At the PBEsol level, N on O's site in a stack of amorphous HfO2 and amorphous SiO2 between TiN(001) electrodes with 1.7 more O per nm² (2.0 Å from the electrode's outer plane at interface 1 (with the amorphous HfO2), at a site bonded to 2 Hf + 1 Ti, 8.6×10¹³ per cm²) (remark: one site in one model; only its sign was checked against measurements) shows a ΔΦ_e, positive for increasing effective work function of 0.04 eV.